Computed values

| Formula | Space group | Case | Theory | Remark | Result |
|---|---|---|---|---|---|
| PbCo(PO4)2 | C2/m, No. 12 | - | r²SCAN+U | - | cell volume per atom 12 Å³/atom |
| AgCuAl2Se4 | I-42m, No. 121 | - | r2SCAN meta-GGA | signs depend on the cell's orientation | ionic contribution to the Pockels coefficient r63 0.25 pm/V; ionic contribution to the Pockels coefficient r41 0.49 pm/V |
| AuSn4As2 | P-1, No. 2 | - | r²SCAN+rVV10 | - | main component V_zz of the EFG tensor at Au 5.62 ×10²¹ V/m²; EFG asymmetry parameter η at the Au site 0.83; abs(C_Q) for Au 74.4 MHz; Au NQR frequency ν_NQR (highest line) 41.2 MHz |
| Ta5Nb4Au2 | P-1, No. 2 | 197Au Mössbauer spectroscopy | r2SCAN meta-GGA | - | Au quadrupole splitting 0.87 mm/s; main component V_zz of the EFG tensor at Au 7.98 ×10²¹ V/m²; EFG asymmetry parameter η at the Au site 0.37 |